Crystal & Symmetry & System & Functional & Remark & Result \\
\hline
Cr2N & I41/amd & - & r2SCAN meta-GGA & - & average DOS within approximately ±0.2 eV of the Fermi level 0.970 states/eV per atom \\
Sn3Mn3Se2Te4 & P3m1 & - & r2SCAN meta-GGA & doubtful: it includes the strain energy of another functional's geometry & enthalpy of formation -0.32 eV/atom \\
infinite-layer CuSrO2 & P4/mmm, tetragonal & at 4 GPa & DFT (PBEsol) & - & average DOS within approximately ±0.2 eV of the Fermi level 0.174 states/eV per atom; average vF 6.826 10⁵ m/s \\
tetragonal SnGaNi12Fe2 & I4/mmm, tetragonal & - & r2SCAN meta-GGA & - & magnetic moment per atom 0.77 μB per atom \\